Simulation summary

bare Si(001)-2×1 surface, neutral Ga atom on Si's site, 2.36 nm² slab cell by rev-vdW-DF2//r2SCAN+rVV10 (remark: r2SCAN+rVV10 missed its lab check; includes a rearrangement of the surface; may include the trapping of the dopant's carrier) -> segregation energy from layer 9 to layer 4 (beneath a dimer row), negative if favorable -0.18 eV
gas-phase ion-pair formation e⁻ + Mo(PhEt)(CO) → Mo(CO)⁻ + PhEt⁺ + e⁻, PhEt: ethylbenzene by r2SCAN-D4//ωB97X-D3(BJ) (remark: not checked against measurements; the double hybrid and the other functionals disagree; a ground state's spin is unsure) -> 0 K thermochemical threshold energy 10.24 eV
GaN, Co$_{\mathrm{Ga}}$ defect, charge -1, spin 3/2, about C3v symmetry, nucleus: Co with 4 N at 2.02 to 2.03 Å, part of the defect and with the most spin by HSE06 -> Voronoi spin population of the atom 2.666 electrons, N$_{s}$↑ − N$_{s}$↓ in the atom's PAW sphere 0.012 electrons, p-projected spin magnetization within the atom's PAW sphere 0.068 electrons, d-orbital spin population in the atom's PAW sphere 2.523 electrons
polar orthorhombic (Pca21) ZrO$_{2}$ with Ga on 12.5% of the cation sites and compensating vacancies on 3.12% of the O sites, stress-free, one Zr$_{28}$Ga$_{4}$O$_{62}$ SQS, most favourable unconstrained ferroelectric reversal path identified in a cell of 32 f.u. by HSE06 on r2SCAN+rVV10 geometries (remark: not checked against measurements; the polar phase is strongly distorted; the saddle is unconfirmed; may be too low) -> energy barrier for polarization reversal 73.0 meV per formula unit
TaSi$_{2}$ (P6$_{2}$22), magnesium diffusion via vacancies, substituting for Si, as a complex with a vacant Si site by optB86b-vdW on r2SCAN geometries (remark: the same calculation in r2SCAN missed its lab check) -> E$_{a}$ for diffusion at constant c$_{v}$ 0.81 eV
MoS$_{2}$ monolayer on a polar CuGaP$_{2}$Se$_{6}$ monolayer, 2×2 stacked on 1×1, lattice mismatch accommodated by straining the polar layer, when its dipole moment, initially directed away from MoS$_{2}$, is reversed by r2SCAN+rVV10 (remark: not checked against measurements) -> change in total energy per unit area -1.51 meV Å⁻², Δ[φ(vacuum above) − φ(vacuum below)] 0.678 V, change in valence band offset (MoS$_{2}$ VBM minus polar-layer VBM) -0.291 eV, variation of the conduction band offset (CBO), taken as MoS$_{2}$ minus the polar layer -0.332 eV, change in the mean on-site electrostatic potential of MoS$_{2}$ referenced to that of the polar layer 0.306 V
amorphous Si3N4 with 4.3 NH2 and 4.3 NH per nm², reaction [C5HF6O2]* + RuO4 → [C5HF6O2]O2RuO2* at a full inhibitor layer of hexafluoroacetylacetone (enol) (bound by Hhfac + NH2* → C5HO2F6* + NH3; 1.7 per nm²), 1.16 nm² cell, gas at 10 Pa by transition-state theory on optB88-vdW//r2SCAN+rVV10 (remark: not checked against measurements; its edge-sharing tetrahedra may be unusually reactive; one patch of a glass that a learned potential made; the slab has a lower form; with estimated vibrations) -> k$_{B}$ T² d ln k/dT for the reaction from the adsorbed state at 250 °C 0.51 eV, log10(k/s⁻¹) from the adsorbed state at 250 °C 6.9, log10 of the forward rate per site in s⁻¹ at 250 °C, ignoring the reverse reaction 0.1
HfO$_{2}$ with the monoclinic P21/c structure, Er acceptors on 12.5% of the cation sublattice, O-site vacancies (3.12%) providing charge compensation, unstressed, disorder represented by a single Hf$_{28}$Er$_{4}$O$_{62}$ quasirandom cell by GGA-PBEsol (remark: not checked against measurements) -> relative energy (polar Pca2_1 phase = 0) -34.7 meV per formula unit
Si(001)–SiO$_{2}$ interface, O vacancy (charge 0; 0.3 Å into the Si from the interface; nearest its centre are Si at 1.3 Å, Si at 1.4 Å and O at 2.1 Å) in a stack by PBEsol on HSE06 geometries (remark: atoms' shifts narrowly missed their lab check; one small model of the interface) -> defect-induced Si 2p XPS binding energy shift in the initial-state approximation for the one atom of the lower-valued of 2 types located 3.3 Å from the center of the defect 0.04 eV, initial-state Si 2p BE shift due to the defect for the atom with the higher of 2 distinct values 3.3 Å from its center 0.13 eV, defect-induced initial-state ΔE$_{B}$(O 1s) for one atom at a distance of 3.5 Å from the defect center 0.02 eV, defect-induced initial-state ΔE$_{B}$(Si 2p) for one atom at a distance of 3.6 Å from the defect center -0.09 eV, defect-induced initial-state ΔE$_{B}$(O 1s) for one atom at a distance of 3.6 Å from the defect center 0.01 eV, defect-induced initial-state ΔE$_{B}$(Si 2p) for one atom at a distance of 3.7 Å from the defect center -0.06 eV
the gas-phase dissociative ionization e⁻ + CF2I → CF2⁺ + I + 2 e⁻ by r2SCAN-D4//ωB97X-D3(BJ) (remark: not checked against measurements) -> 0 K thermochemical threshold energy 12.20 eV
W_2 adsorbed on Si(100)-(2×1) with every dimer terminated as OH–Si–Si–H and all OH ends on the same side of the row, energetically lowest form found, including reactive binding to the surface by r2SCAN+rVV10 (remark: this method missed its lab check; an atom lies within the surface; it reacts with the surface, and a lower structure may well be missing) -> energy per atom to break the cluster up completely into isolated adatoms on the surface 0.61 eV, E$_{f}$/atom, referenced to the bulk metal 3.38 eV, average binding energy per atom of the supported cluster, free-atom reference (positive = bound) 4.97 eV
a free-standing (011) film of 4 cation layers cut from polar orthorhombic (Pca21) ZrO2, polar axis c, bare, faces named by its polarization as cut by r2SCAN+rVV10 (remark: not checked against measurements; the film left that phase as it relaxed, and what it became depends on the search; the k-mesh can miss a band edge) -> ionisation energy of the positively polarised face 6.32 eV, ionisation energy I of the surface with negative bound charge 6.31 eV, electron affinity of the positive polar surface 2.22 eV, electron affinity of the negative polar surface 2.21 eV, calculated band gap (counting any surface states) 4.1 eV
Fe (Im-3m), 71° mixed dislocation with Burgers vector 1/2⟨111⟩, dislocation with b = 1/2⟨111⟩ lying along ⟨111⟩ in the (110) slip plane, periodic dipole model, 21 Å between cores by r2SCAN on RPBE geometries (remark: not checked against measurements) -> E$_{core}$ + E$_{el}$ per unit length of dislocation 0.950 eV/Å
bilayer of WSSe (Se-W-S from the bottom) on MoSe2 sliding from AbA BaB to AbA CbC stacking, anion positions in capital letters, lowest plane first, strained to remove the lattice mismatch by rev-vdW-DF2 (remark: not checked against measurements) -> unit cell length a 3.261 Å, change in electrostatic potential difference across the slab (vacuum above minus vacuum below) 4.6 mV, switchable 2D polarization (half the absolute change in out-of-plane dipole moment per unit area) 0.021 pC/m
Ga_In near the a-HfO$_{2}$/a-In$_{2}$O$_{3}$ interface, in the amorphous In$_{2}$O$_{3}$, 3.1 Å away from interface 1 by TASK (remark: one site in one model; a metastable level in HSE06; the glass itself may hold the carrier; the same calculation in HSE06 missed its lab check) -> E$_{t}$ − E$_{v}$ (+2/+1), a-In$_{2}$O$_{3}$ 1.08 eV, E$_{t}$ − E$_{v}$ (+1/0), a-In$_{2}$O$_{3}$ 0.65 eV
amorphous InGaZnO_x (In/Ga/Zn molar ratio 4/2/3), Zn atom (bonded to 4 O; 3.99 Å from the defect) at interstitial H (charge +1; as a hydroxyl; nearest metals Ga at 2.4 Å, In at 2.7 Å, Ga at 2.8 Å, In at 2.8 Å and In at 2.8 Å) by LAK on r2SCAN geometries (remark: such values missed their lab check; a learned potential made the glass) -> zinc-67 quadrupolar coupling C_Q -29.6 MHz
Ta(NH$_{2}$)(HI)I$_{2}$/ε-TaN(10-11) (N-terminated surface) by optB88-vdW//rev-vdW-DF2 (remark: the same calculation in rev-vdW-DF2 missed its lab check; some starts fell apart, so it may be short-lived) -> ΔE$_{form}$ (ref. Ta(s), HI(g), NH$_{3}$(g), H$_{2}$(g)) -6.18 eV
atomic Cl adsorbed on bare Ge(111), with adatoms and rest atoms (2×2), adsorbate loading of 0.60 per nm² by r2SCAN+rVV10 (remark: the gap nearly closes, so it's sensitive to the cell and method) -> shortest interfacial Cl-Ge bond, adsorbate Cl to substrate Ge 2.20 Å
a-Al$_{2}$O$_{3}$ with a surface OH coverage of 7.2 per nm², reaction triazole → C2H2N3* + H* (by N-H scission; triazole = 1,2,4-triazole), lateral cell area: 1.11 nm² by r2SCAN+rVV10 (remark: not checked against measurements; one patch of a glass that a learned potential made; other bonds change too; the slab has a lower form) -> reaction energy to the adsorbed products, relative to the separated reactants -1.04 eV
CF$_{2}$ adsorption complex on clean Ta(110), coverage 0.81 per nm², reacted: split into CF (on Ta) and F (on Ta), 1 C-F bond opened by rev-vdW-DF2 (remark: the same calculation in r2SCAN+rVV10 missed its lab check; other products may be lower) -> reactive adsorption energy E$_{ads}$ vs. gas-phase adsorbate (more negative = stronger binding) -5.62 eV
polar orthorhombic (Pca21) ZrO2 with Fe on 18.8% of the cation sites and compensating vacancies on 4.69% of the O sites, stress-free, one quasi-random Zr26Fe6O61 cell by r²SCAN (remark: not checked against measurements) -> mean high-frequency relative permittivity 5.23
monoclinic Ga$_{2}$O$_{3}$, C$_{\mathrm{O}}$-C$_{\mathrm{O}}$, charge -2, at a 3-fold site of O, Ci but nearly C2h symmetry, local vibrational mode: the 2nd highest of 3, shared by the defect's C and C by PBEsol at r2SCAN's lattice (remark: its lab check passed, but had no case like this; may lie within the host's longitudinal optical band) -> harmonic vibrational wavenumber 832 cm⁻¹
low-cristobalite SiO$_{2}$(101) with surface chlorine at an areal density of 4.9 nm⁻², surface Si atom (bonded to 3 O, and to O of the adsorbate; 2.4 Å below the adsorbate-free surface's top heavy atom) beside reacted atomic O (turned into ClO (with Cl from the slab, on Si)), coverage = 0.61/nm2 by r2SCAN on r2SCAN+rVV10 geometries (remark: other products may be lower) -> Si Bader charge (ground state) 3.22 e, final-state partial charge on Si from Bader analysis, including the charge of the core hole 3.48 e
(CH3)2AlCl adsorbed on unterminated MgO(100), molecular adsorption, coverage 0.71 nm⁻² by r2SCAN+rVV10 -> substrate deformation energy E$_{def}$,sub 0.60 eV, adsorbate deformation energy 0.66 eV, interaction energy of adsorbate and substrate frozen in their adsorbed geometries -3.56 eV, nonlocal dispersion contribution to the adsorption energy -0.35 eV